Computed values

crystal	space group	system	method	remark	result	experiment
B3 MgSe	-	-	r2SCANh	-	high-frequency dielectric constant 4.15; lowest optical phonon frequency ω_opt(Γ) 273 cm^-1; highest zone-centre phonon wavenumber with the longitudinal-optical (LO) correction 344 cm^-1	MgSe (rock-salt, Fm-3m): electronic permittivity = 5.95
CaAc2Ge2	#127	-	Meep, on r2SCAN+rVV10	-	ER of the wire-grid polarizer (WGP) at 193 nm 12.3 dB; TM transmittance of the wire-grid polarizer at 193 nm 26 %	-
defect chalcopyrite HgGa2Te4(100) surface	#82	-	DFT (r2SCAN)	-	E_surf 0.3 J m-2	-
UIr2Ge2(102) surface	#129	-	DFT (r2SCAN)	-	WF 4.1 eV	-
Cs3Mn3V4O16	#2	-	Boltzmann equation in r2SCAN+U	without scattering by spins	ratio of maximum to minimum directional lattice thermal conductivity at 300 K from the Boltzmann transport equation with r2SCAN+U 3.38; κ_lat along the lowest-conductivity axis (T = 300 K, BTE, r²SCAN+U) 0.38 W m-1 K-1; average lattice thermal conductivity at 300 K (r2SCAN+U) 0.90 W m-1 K-1	-
Cd2BeTe3(101) surface	#9	-	r2SCAN+rVV10	-	E_surf 0.4 J m-2	-
V3C	P6322	(11-22) surface	DFT (r2SCAN)	-	WF 4.1 eV	-
Rh2Se3	#60	-	r2SCAN+rVV10	-	shear modulus μ 69 GPa; elastic modulus (E) 177 GPa	-